When TlTeF5 (Pnma) is calculated with r²SCAN+rVV10, harmonic, the lowest frequency by r2SCAN with dispersion forces among the waves that double the primitive cell (negative if imaginary) is 12.7 cm⁻¹, the highest phonon at Γ without the LO shift by r2SCAN is 596 cm⁻¹, the lowest optical phonon at Γ (negative if imaginary) by r2SCAN is 21 cm⁻¹, the mean phonon frequency by r2SCAN is 227 cm⁻¹, the zero-point energy by r2SCAN is 42.1 meV per atom and the ratio of the lowest phonon gap's upper edge to its lower by r2SCAN with dispersion forces (1 if there is no gap) is 1.17.